DFT results

With r²SCAN, we obtain for the (110) surface plane of antifluorite Li2Se (terminated by half a layer of Li2Se over Li2Se) a vertical relaxation of surface lithium (negative towards the centre of the slab) of -0.12 Å and a vertical relaxation of surface selenium (negative towards the centre of the slab) of -0.03 Å. Calculations on the (110) surface of Ti3W in Fm-3m (ending in Ti3W over Ti3W) with r²SCAN yield a vertical relaxation of surface titanium (negative towards the centre of the slab) of -0.05 Å and a vertical relaxation of surface tungsten (negative towards the centre of the slab) of -0.30 Å. Calculations on the (0001) surface plane of hexagonal AuBaAs in P63/mmc (terminated by half a layer of Ba over AuAs) with r2SCAN+rVV10 yield a vertical relaxation of surface barium (negative towards the centre of the slab) of -0.37 Å. Calculations on the (01-12) surface of Sr2Pd3Ge in R-3m (ending in half a plane of PdGe over Sr) with r²SCAN yield a vertical relaxation of surface palladium (negative towards the centre of the slab) of -0.22 Å and a vertical relaxation of surface germanium (negative towards the centre of the slab) of -0.38 Å. Calculations on the (102) surface plane of tetragonal MnZn3Se4 in I-42m (terminated by MnZn3Se4 over MnZn3Se4) with r²SCAN yield a vertical relaxation of surface selenium (negative towards the centre of the slab) of 0.15 Å, a vertical relaxation of surface zinc (negative towards the centre of the slab) of -0.51 Å and a vertical relaxation of surface manganese (negative towards the centre of the slab) of -0.45 Å. With r²SCAN, we obtain for the (101) surface plane of tetragonal Ru2CaAs2 in I4/mmm (terminated by half a layer of Ca over Ru) a vertical relaxation of surface calcium (negative towards the centre of the slab) of -0.30 Å. With r²SCAN, we obtain for the (112) surface of Y2NiIr4Si3 in P-4m2 (ending in IrSi over Y2NiIr2Si) a vertical relaxation of surface iridium (negative towards the centre of the slab) of -0.23 Å and a vertical relaxation of surface silicon (negative towards the centre of the slab) of -0.09 Å. With r²SCAN, we obtain for the (001) surface plane of tulameenite (CuPt2Fe) (terminated by half a layer of FeCu over 2 Pt) a vertical relaxation of surface iron (negative towards the centre of the slab) of -0.30 Å and a vertical relaxation of surface copper (negative towards the centre of the slab) of -0.24 Å. With r²SCAN, we obtain for the (112) surface plane of triclinic Sn4TiO10 in P-1 (terminated by 5 O over Ti2Sn8O10) a vertical relaxation of surface oxygen (negative towards the centre of the slab) of 0.01 Å. Calculations on the (100) surface plane of orthorhombic MgSrSi2 in Pnma (terminated by Si over Sr) with r²SCAN yield a vertical relaxation of surface silicon (negative towards the centre of the slab) of -0.08 Å. Calculations on the (30-2) surface plane of monoclinic NbTaO5 in P21/c (terminated by half a layer of O over half a layer of O and NbO) with r²SCAN yield a vertical relaxation of surface oxygen (negative towards the centre of the slab) of 1.06 Å. Calculations on the (11-20) surface of Cd4ZnS5 in R3m (ending in Cd4ZnS5 over Cd4ZnS5) with r²SCAN yield a vertical relaxation of surface zinc (negative towards the centre of the slab) of -0.71 Å. With r2SCAN+rVV10, we obtain for the (101) surface plane of orthorhombic BiSbTe in Pnma (terminated by BiTe over Te) a vertical relaxation of surface bismuth (negative towards the centre of the slab) of -0.11 Å and a vertical relaxation of surface tellurium (negative towards the centre of the slab) of 0.13 Å. Calculations on the (010) surface plane of monoclinic GaCuTeS in Cc (terminated by Cu over TeS) with r²SCAN yield a vertical relaxation of surface copper (negative towards the centre of the slab) of -0.73 Å. With r²SCAN, we obtain for the (010) surface plane of triclinic Ba3Ge2B6O16 in P-1 (terminated by Ba over O) a vertical relaxation of surface barium (negative towards the centre of the slab) of -0.37 Å. With r²SCAN, we obtain for the (100) surface plane of orthorhombic BeZnS2 in Pna21 (terminated by BeZnS2 over BeZnS2) a vertical relaxation of surface sulfur (negative towards the centre of the slab) of 0.10 Å, a vertical relaxation of surface beryllium (negative towards the centre of the slab) of -0.49 Å and a vertical relaxation of surface zinc (negative towards the centre of the slab) of -0.43 Å. Calculations on the (010) surface plane of orthorhombic AlY in Cmcm (terminated by Y over Al) with r²SCAN yield a vertical relaxation of surface yttrium (negative towards the centre of the slab) of -0.13 Å. With r2SCAN+rVV10, we obtain for the (011) surface plane of anorpiment (As2S3) in P-1 (terminated by S over S, As, As and S) a vertical relaxation of surface sulfur (negative towards the centre of the slab) of -0.92 Å. Calculations on the (001) surface plane of tetragonal Al2MnTe4 in I-42m (terminated by half a layer of Mn over 2 Te) with r2SCAN+rVV10 yield a vertical relaxation of surface manganese (negative towards the centre of the slab) of -2.77 Å. With r²SCAN, we obtain for the (111) surface plane of L12 Rh3Ta in Pm-3m (terminated by Rh3Ta over Rh3Ta) a vertical relaxation of surface tantalum (negative towards the centre of the slab) of -0.16 Å and a vertical relaxation of surface rhodium (negative towards the centre of the slab) of -0.04 Å. Calculations on the (10-1) surface of titanite-type CaGe2O5 in C2/c (ending in half a plane of GeO2 over O) with r²SCAN yield a vertical relaxation of surface germanium (negative towards the centre of the slab) of -0.42 Å. With r²SCAN, we obtain for the (10-10) surface plane of hexagonal CoCe2Si3 in P6/mmm (terminated by half a layer of Ce over 2 Si) a vertical relaxation of surface cerium (negative towards the centre of the slab) of -0.13 Å. With r²SCAN, we obtain for the (10-10) surface plane of trigonal Y3P2Se in P-3m1 (terminated by Y (out of YP) over P (out of YP) and YSe) a vertical relaxation of surface yttrium (negative towards the centre of the slab) of -0.33 Å. With r2SCAN+U, we obtain for the (110) surface plane of tetragonal NiNaK2F6 in I4/mmm (terminated by half a layer of K over F) a vertical relaxation of surface potassium (negative towards the centre of the slab) of -0.41 Å.